First-principles data

Calculations on PdTi₆As (Pm3̄) with DFT-r2SCAN yield a magnetization M of 0.00 μB per atom.

Calculations on BiBO₃ (R3̄c) with r2SCAN+rVV10 yield a crystallographic density Dx of 6.89 g/cc, an energy relative to competing phases of 33 meV per atom and an atomization energy per atom of 5.49 eV per atom.

Calculations on the (112) surface of Cu3GeS4 (I-42m) with r2SCAN+rVV10 yield a surface energy γ of 0.75 J m-2.

Calculations on Hg₂K (Imma) with DFT-r2SCAN yield a B0 of 16 GPa.

Calculations on the (112) surface of TiRu₂Sb (I4/mmm) with r2SCAN+rVV10 yield an E_vac − EF of 4.23 eV.

With harmonic phonons (r2SCAN+U, with PBEsol+U's Born charges), we obtain for Li2CrO3 (C2/m) a softest zone-centre optic mode frequency (r²SCAN+U, negative when imaginary) of 182 1/cm, an ω_max(Γ) (r2SCAN+U, no LO-TO splitting) of 663 1/cm, a lowest phonon frequency at cell-doubling wave vectors (r2SCAN+U, negative if imaginary) of 88 1/cm, a wavenumber of the largest imaginary mode at the r²SCAN+U level (written as negative, 0 if absent) of 0 1/cm, a highest lattice vibrational frequency from r2SCAN with a Hubbard U correction of 733 1/cm and an average phonon frequency (r2SCAN+U) of 403 1/cm.

With r2SCANh, we obtain for Ti₄HgCa₃O₁₂ (P4₂mc) a volume of 11.2 Å3/atom.

With r2SCAN, with independent particles, we obtain for orthorhombic MoBi₂O₆ (gap: own, wavelength: 633, height: 127) a n_max at 633 nm of 2.71.

With r2SCAN+rVV10, we obtain for ZnHg₂Tl₂S₄ (C2/c) a shear modulus of elasticity of 16 GPa and a Young's modulus of 41 GPa.

Calculations on the (011) surface of Zr₉S (Fddd) with DFT-r2SCAN yield a surface energy γ of 1.53 J m-2.

With TASK, we obtain for ZnLiNaTe₂ (P3m1) a calculated offset of the lowest direct gap above the band gap from the TASK meta-GGA of 0.00 eV.

With r2SCAN+rVV10, we obtain for the (131) surface of MgHf3S6 (C2/m) an E_vac − EF of 3.85 eV.